Q: What does r²SCAN give for iron impurity atoms dissolved in Pd2Si in P-62m (chemical potentials bounded by the elemental phases or spontaneous vacancy formation, competing compounds not considered) (remark: this method missed its lab check; this route is in doubt)?
A: The equilibrium activation energy for diffusion by the Pd vacancy mechanism, relative to its most stable site (Pd-rich limit) is 3.87 eV and the equilibrium activation energy for diffusion by the Pd vacancy mechanism, relative to its most stable site (Si-rich limit) is 1.44 eV.